## MnGeAsO (space group P4/nmm)
r2SCAN+rVV10 results
Fermi-level density of states: 0.37 per eV per atom

## GeNb<sub>3</sub>(PO<sub>4</sub>)<sub>6</sub> (space group R3)
r²SCAN results
valence-band effective DOS at room temperature: 3.9e+20 cm^-3

## NiPdGe<sub>2</sub> (space group P2<sub>1</sub>/m)
r²SCAN results
Ni 3d orbital occupancy per atom: 8.9
occupied Ni 3d band center relative to the Fermi level: -2.46 eV
Pd 4d orbital occupancy per atom: 9.2
occupied Pd 4d band center relative to the Fermi level: -4.05 eV
Ge 4s orbital occupancy per atom: 1.5
occupied Ge 4s band center relative to the Fermi level: -9.04 eV

## Mg<sub>3</sub>Au<sub>4</sub>Al<sub>7</sub> (space group C2/m)
r²SCAN results
partial DOS of Au 5d states at E<sub>F</sub> per eV and Au atom: 0.061
partial DOS of Al 3p states at E<sub>F</sub> per eV and Al atom: 0.29

## LaZn<sub>11</sub>Al (space group C2/m)
r²SCAN results
mean atomic volume: 16 Å^3/atom

## SrHf<sub>2</sub>F<sub>10</sub> (space group C2/c)
r²SCAN results
electron effective mass at 8° from the a axis: 1.8 m_e
effective electron mass at 8° to the ab-plane normal: 4.0 m_e

## Rb<sub>2</sub>U<sub>2</sub>ZrS<sub>6</sub> (space group C2/m)
r2SCAN+rVV10 results
transport spin polarisation: 100 %

## C15 KBi<sub>2</sub>
r2SCAN+rVV10 results
L* (CIELAB colour): 95
CIELAB a* (+ red, − green): 0.00
color parameter b*: 6
C* value in CIELAB color space: 6

## Li<sub>4</sub>Pt (space group I4/m)
r²SCAN results
real part ε<sub>1</sub> of the complex permittivity for 633 nm light: -12
imaginary part of the relative permittivity at 633 nm: 8.0

## C<sub>14</sub>H<sub>10</sub>Br<sub>2</sub>Cu<sub>2</sub>N<sub>4</sub> (space group P2<sub>1</sub>/c)
r2SCAN+rVV10 results
shortest C–H bond length: 1.08 Å
shortest C–N bond length: 1.33 Å
C–C nearest-neighbor distance: 1.38 Å
shortest Cu–N bond length: 1.93 Å
shortest Cu–Br bond length: 2.41 Å

## Sr<sub>5</sub>As<sub>2</sub>OS (space group P4/mmm)
r2SCAN+rVV10 results
average Bader charge of Sr: 1.44 e
average Bader charge of As: -2.06 e
average Bader charge of O: -1.53 e
average Bader charge of S: -1.58 e

## SrNp(PO4)2 (space group Cmce)
r2SCAN+U results
mean atomic volume: 13 Å^3/atom

## CsKAuF<sub>6</sub> (space group Cm)
r²SCAN results
absolute value of the spin moment μ<sub>S</sub> at the Au site (SOC included): 0.38 μB

## Tl<sub>3</sub>BiNp<sub>2</sub>O<sub>9</sub> (space group P-3m1)
r²SCAN results
absolute value of the spin moment μ<sub>S</sub> at the Np site (SOC included): 0.98 μB

## Fe<sub>2</sub>Co<sub>3</sub> (space group C2/m)
r²SCAN results
imaginary part of the dielectric constant due to interband transitions at 0.5 eV: 37
imaginary part of the dielectric constant due to interband transitions at 0.75 eV: 22
imaginary part of the dielectric constant due to interband transitions at 1 eV: 14
imaginary part of the dielectric constant due to interband transitions at 1.25 eV: 15
imaginary part of the dielectric constant due to interband transitions at 1.5 eV: 17
imaginary part of the dielectric constant due to interband transitions at 2 eV: 17

## CoV<sub>2</sub>S<sub>4</sub> (space group C2/m)
r²SCAN results
bulk elastic modulus: 80 GPa

## tin monoxide (space group Cmce)
GW (G0W0 from r2SCAN) results
calculated energy band gap: 2.3 eV
experiment: SnO (P4/nmm): band gap = 0.7 eV (indirect, approximate)

## ruthenium monoboride (space group P6<sub>3</sub>/mmc)
r²SCAN results
shortest Ru–B bond length: 2.19 Å

## LaAuZnGa<sub>2</sub> (space group I-4m2)
r²SCAN results
free-carrier plasma frequency: 5.54 eV
rms Fermi velocity ⟨v_F²⟩^(1/2): 8.33 ×10⁵ m/s
product of resistivity and mean free path: 13.9 ×10⁻¹⁶ Ω m²
lowest Drude plasma frequency: 5.25 eV
Drude plasma energy (maximum over directions): 6.07 eV
figure of merit ρλ along the optimal transport axis: 11.5 ×10⁻¹⁶ Ω m²

## Ti<sub>3</sub>Rh<sub>2</sub>Zn (space group P4/mmm)
r²SCAN results
free-carrier plasma frequency: 4.50 eV
rms Fermi velocity ⟨v_F²⟩^(1/2): 3.50 ×10⁵ m/s
product of resistivity and mean free path: 8.97 ×10⁻¹⁶ Ω m²
lowest Drude plasma frequency: 3.21 eV
Drude plasma energy (maximum over directions): 5.02 eV
figure of merit ρλ along the optimal transport axis: 7.19 ×10⁻¹⁶ Ω m²

## Ca<sub>2</sub>LaBiO<sub>6</sub> (space group R-3)
r²SCAN results
shortest Bi–O bond length: 2.11 Å
shortest Ca–O bond length: 2.32 Å
shortest La–O bond length: 2.40 Å

## C<sub>3</sub>H<sub>2</sub>N<sub>2</sub>O<sub>3</sub> (space group P2<sub>1</sub>/c)
r2SCAN + spin-orbit coupling results
valence-band spin splitting: 0.00 meV
coefficient α of the SOC-induced valence-band spin splitting: 0.00 eV Å
spin-splitting energy ΔE (CB): 0.00 meV
k-linear conduction-band spin-splitting coefficient: 0.00 eV Å

## Na<sub>2</sub>CrTi<sub>2</sub>Te<sub>6</sub> (space group P-1)
r2SCAN+rVV10 results
shortest Cr–Te bond length: 2.75 Å
shortest Ti–Te bond length: 2.76 Å
shortest Na–Te bond length: 3.14 Å

## ordered RbI<sub>0.25</sub>Cl<sub>0.75</sub> (space group I4/mmm)
r2SCAN+rVV10 results
E<sub>f</sub>: -2.1 eV per atom

## Hg<sub>3</sub>O<sub>2</sub>Cl<sub>2</sub> (space group P2<sub>1</sub>/c)
r2SCAN shifted to the HSE06 gap results
RI (long-wavelength limit): 2.28
electronic dielectric constant: 5.21
index of refraction at 589 nm: 2.48
long-wavelength refractive-index anisotropy: 0.080
birefringence at a wavelength of 589 nm: 0.048
direct absorption onset at α = 1 μm⁻¹: 1.84 eV

## La<sub>2</sub>CoAgC (space group P4/mmm)
r²SCAN results
EFG tensor eigenvalue V<sub>zz</sub> for La: -29.4 ×10²¹ V/m²
EFG asymmetry (La): 0.19
La quadrupolar coupling constant C<sub>Q</sub> (absolute value): 146 MHz
highest La NQR frequency: 31.3 MHz
EFG tensor eigenvalue V<sub>zz</sub> for Co: -8.19 ×10²¹ V/m²
EFG asymmetry (Co): 0.00

## Ru<sub>2</sub>MoAl (space group P4/mmm)
r²SCAN results
L* (CIELAB colour): 80
CIELAB a* (+ red, − green): 0.00
color parameter b*: 1
C* value in CIELAB color space: 1

## Co<sub>5</sub>Al<sub>3</sub> (space group Cmmm)
r²SCAN results
resistivity × MFP, worst axis: 18.3 ×10⁻¹⁶ Ω m²
transport spin polarisation: 99 %

## Tl4Sc3NpSe8 (space group R-3m)
r2SCAN+rVV10 results
hole effective mass in the ab plane: 0.69 m_e

## LiCa4F10 (space group C2/m)
HSE06 results
calculated lowest direct bandgap: 3.74 eV

## CrSi2 (space group I4/mmm)
r²SCAN results
average Bader charge of Cr: 0.37 e
average Bader charge of Si: -0.18 e

## MnAuZn<sub>2</sub> (space group I4/mmm)
r²SCAN results
Zn quadrupolar coupling constant C<sub>Q</sub> (absolute value): 0.600 MHz
highest Zn NQR frequency: 0.180 MHz